the transition state of the gas-phase protolysis TiCl4 + CH3OH → Ti(CH3O)Cl3 + HCl, singlet path by ωB97X-D3(BJ) → r_Ti–Cl (breaking bond) 2.67 Å, bond order (Mayer) of the Ti–Cl bond undergoing cleavage 0.49, r_H–O (breaking bond) 1.28 Å, bond order (Mayer) of the H–O bond undergoing cleavage 0.31, forming Ti–O bond length 1.88 Å, MBO of the forming Ti–O bond 0.74
gaseous TiCl2(NH2)2⁺, doublet, cation of: diamidodichlorotitanium by ωB97X-D3(BJ) → r(Ti-Cl) (center to ligand) 2.136 Å, minimum Ti–N distance between central atom and ligand 1.849 Å, max. central atom-ligand distance d(Ti-N) 2.022 Å, Cl–Ti–Cl angle 122 deg, Cl-Ti-N bond angle (min.) 107 deg, maximum Cl-Ti-N angle 112 deg
transition state for gas-phase ligand exchange between TiCl4 and Al(CH3)3 to give Ti(CH3)Cl3 and Al(CH3)2Cl, singlet channel, step 2 out of 2 by ωB97X-D3(BJ) → Ti–Cl separation for the bond that undergoes scission in the reaction 2.65 Å, MBO of the Ti–Cl bond that breaks in the reaction 0.43, Al–C separation for the bond that undergoes scission in the reaction 2.48 Å, MBO of the Al–C bond that breaks in the reaction 0.22, distance between the Ti and C atoms that become bonded in the reaction 2.11 Å, Mayer bond order (MBO) of the Ti–C bond created during the reaction 1.02
saddle point for the gas-phase TiCl4 + SiHCl3 → Ti(SiCl3)Cl3 + HCl silylation reaction, reaction path with spin multiplicity 1 by ωB97X-D3(BJ) → r_Ti–Cl (breaking bond) 2.47 Å, bond order (Mayer) of the Ti–Cl bond undergoing cleavage 0.63, r_H–Si (breaking bond) 1.94 Å, bond order (Mayer) of the H–Si bond undergoing cleavage 0.17, forming Ti–Si bond length 2.73 Å, MBO of the forming Ti–Si bond 0.69
gas-phase ligand-exchange reaction TiCl4 + Al(C2H5)3 → Ti(C2H5)Cl3 + Al(C2H5)2Cl by ωB97X-D3(BJ) → bond length r(Ti–Cl) (reactant 1, reacting bond) 2.16 Å, first-reactant Mayer bond order for the Ti–Cl bond that undergoes reaction 1.20, Ti partial charge in the first reactant (Hirshfeld scheme) 0.42 e, internuclear distance of the reacting Al–C bond in the second reactant 1.96 Å, Mayer bond order in reactant 2 of the Al–C bond involved in the reaction 1.03, q(Al) (Hirshfeld, second reactant) 0.57 e
gaseous TiCl3(NH2)⁺, doublet, cation of: amidotrichlorotitanium by ωB97X-D3(BJ) → r(Ti-Cl) (center to ligand) 2.119 Å, R_Ti–N 2.096 Å, Cl–Ti–Cl angle 115 deg, Cl-Ti-N bond angle (min.) 101 deg, maximum Cl-Ti-N angle 105 deg
saddle point for the gas-phase TiCl4 + HI → TiCl3I + HCl protonolysis reaction, reaction path with spin multiplicity 1 by ωB97X-D3(BJ) → r_Ti–Cl (breaking bond) 2.41 Å, bond order (Mayer) of the Ti–Cl bond undergoing cleavage 0.71, r_H–I (breaking bond) 1.84 Å, bond order (Mayer) of the H–I bond undergoing cleavage 0.51, forming Ti–I bond length 2.85 Å, MBO of the forming Ti–I bond 0.66
gaseous TiCl4(NCMe), NCMe: acetonitrile by PBE0-D3(BJ) → Ti-Cl bond length (central atom to ligand) 2.193 Å, Ti-N bond length (central atom to ligand) 2.267 Å, IAO charge on the central Ti 1.20 e, net Bader charge on the Ti center 2.12 e
gas-phase protolysis TiCpCl3 + HCOOH → Ti(HCOO)CpCl2 + HCl by ωB97X-D3(BJ) → bond length r(Ti–Cl) (reactant 1, reacting bond) 2.21 Å, first-reactant Mayer bond order for the Ti–Cl bond that undergoes reaction 1.14, Ti partial charge in the first reactant (Hirshfeld scheme) 0.35 e, internuclear distance of the reacting H–O bond in the second reactant 0.97 Å, Mayer bond order in reactant 2 of the H–O bond involved in the reaction 0.95
gas-phase ligand-exchange reaction TiBr4 + Al(CH3)2Cl → TiBr3Cl + Al(CH3)2Br by ωB97X-D3(BJ) → new Ti–Cl bond length in the first product 2.15 Å, Ti–Cl Mayer bond order in the first product (new bond) 1.23, partial atomic charge (Hirshfeld) on Ti in product 1 0.33 e, newly formed Al–Br bond distance in product 2 2.27 Å, Mayer bond order (MBO) of the newly formed Al–Br bond in the second product 1.12, Hirshfeld charge at the Al center of the second product 0.55 e